DFT results

Calculations on In7Ga25N32 in P-43m (no spin) with r2SCANh yield a volume of 12.1 Å³/atom.
With r2SCAN, we obtain for Fe4Co8Ga3Si in Pm-3m a mean surface energy of the equilibrium shape of 2.397 J/m², a flatness of the equilibrium shape of 1, an elongation of the equilibrium shape of 1, a sphericity of the equilibrium shape of 0.95 and a formation energy of a 5 nm particle of -0.095 eV per atom.
With r2SCAN, we obtain for a (201)-oriented BaPr2PdO5 surface in P4/mbm a surface energy of 1.38 J/m2.
With r2SCAN, we obtain for a (110)-oriented Cu3TaSe2S2 surface in Cmm2 (atoms: as cut) a semilocal ionisation energy of 4.41 eV and a semilocal electron affinity of 2.49 eV.
Calculations on Ag2ZnSiO4 in Pc with DD-r2SCANH with spin-orbit coupling yield a calculated band gap of 3.20 eV.
Calculations on Zr6CoSb2 in P-62m with r2SCAN yield a formation energy of -0.61 eV/atom.
Calculations on Mg2Sn2AsP3 in C2 with DD-RSH-CAM with spin-orbit coupling yield a calculated band gap of 2.04 eV.
With G0W0 with the Bethe-Salpeter equation (from r2SCAN), we obtain for DySCl in P2_1/c (remark: 4f levels left out) an energy of the lowest direct exciton by G0W0 and the Bethe-Salpeter equation of 4.03 eV and a calculated binding energy of the exciton that the optical gap counts of 0.48 eV.
Calculations on a dilute Ta impurity in Mo4N3 in Imm2 with r2SCAN yield a heat of solution of Ta of -1.26 eV, a heat of solution of Ta at saturation of 0.37 eV and a change of volume by one atom of Ta of 1.8 Å³.
With r2SCAN+U+rVV10, we obtain for Fe2Al2Se5 in Cm a largest atomic moment of 3.53 μB, a magnetisation of 0.00 T and a lead of parallel spins over the best other order of -46 meV per magnetic atom.
Calculations on a (010)-oriented Ag2HgSiO4 surface in Fmm2 with r2SCAN yield an adsorption energy of H2O on a metal or metalloid ion of -1.14 eV, an adsorption energy of NH3 on a metal or metalloid ion of -1.32 eV and an adsorption energy of H2O on a metal or metalloid ion less that of NH3 of 0.19 eV.
With r2SCAN, we obtain for MgCdZn2S4 in Pc a binding energy of a hydrogen-like donor of 51.0 meV, an orbital radius of a hydrogen-like donor of 17.5 Å and a static permittivity that screens a point charge of 8.0.